DFT results

Task: estimate the GGA-PBEsol result for the (11-20) surface of Cd2SeTe in P3m1 (8.9 Å film).
Answer: ionization potential (IP) 5.59 eV

Task: estimate the optB88-vdW result for a ZnSiN2(11-20) slab in R3m (4.6 Å thin film).
Answer: ionization potential (IP) 5.63 eV

Q: What does BLYP give for a sheet of WSTe in R3m (1 layer) (remark: doubtful)?
A: The ionization potential (IP) is 5.51 eV.

Task: estimate the GGA-PBE result for a VTaCdO6(010) slab in Cm (3.7 Å thin film).
Answer: ionization potential (IP) 7.51 eV

Task: estimate the HSE03 result for a La4N2S3(100) slab in Pnnm (13.6 Å thin film).
Answer: ionization potential (IP) 3.25 eV

Q: What does PBEsol+D3 give for a CsCl-type KI(110) slab (6.1 Å thin film)?
A: The ionization potential (IP) is 5.16 eV.
In the lab, KI (Fm-3m) shows an ionisation energy of 7.19 eV (photoelectric threshold).

Task: estimate the PBE+D3 result for a rock salt MgO(110) slab (11.9 Å thin film).
Answer: ionization potential (IP) 4.35 eV
In the lab, MgO (Fm-3m) shows an ionisation energy of 6.7 eV (MIES).

Task: estimate the r2SCAN+D3(BJ)-ATM result for an α-MgH2(100) slab in P42/mnm (20.1 Å thin film).
Answer: ionization potential (IP) 6.38 eV